At the LAK on r²SCAN geometries level, an O atom (bonded to 2 Ga and 1 Zn; 2.79 Å from the defect) at interstitial H (charge +1; as a hydroxyl; nearest metals Ga at 2.5 Å, Zn at 2.6 Å, Ga at 2.8 Å, Ga at 3.4 Å and Zn at 3.5 Å) in amorphous gallium-zinc oxide (5:1 Ga:Zn) (remark: such values missed their lab check; a learned potential made the glass; includes a lasting rearrangement of the glass) shows a nuclear quadrupole coupling constant C_Q of ¹⁷O of 5.68 MHz.
According to transition-state theory on PBEsol with r²SCAN+rVV10's prefactor, an Ir self-adatom on Ir(111) with 25 at.% Mg in the outermost layer (remark: not checked against measurements; the added element's arrangement is assumed; the prefactor is assumed, and may be tenfold off) has a single-path rate of place exchange between adatom and surface atom at 25 °C of 2.3e-08 s⁻¹, a single-path rate of place exchange between adatom and surface atom at 100 °C of 0.00024 s⁻¹, a single-path rate of place exchange between adatom and surface atom at 250 °C of 9.3 s⁻¹ and a single-path rate of place exchange between adatom and surface atom at 400 °C of 3200 s⁻¹.
According to PBEsol, the bcc-Mo(110)/fcc-Rh(111) heterostructure (listed from the bottom up, matched at 9:11 surface cells, strained by up to 2.2%, each crystal's close-packed rows turned from the last one's by 5°) (remark: the same calculation in r2SCAN missed its lab check; an idealized interface) has a work of adhesion of Rh on Mo of 5.41 J m-2.
At the r²SCAN+rVV10 level, the reaction [C4H9S]* + MoOF4 → F* + [C4H9S]MoOF3* at a full inhibitor layer of butanethiol (bound by BuSH → C4H9S* + ½ H2; 5.6 per nm²), less one molecule per cell, on clean (100)-oriented TiN surface (1.78 nm² cell) (remark: not checked against measurements; the reference layer relaxed to a lower form) shows an overall energy change of reaction from isolated reactants to isolated products of 0.27 eV.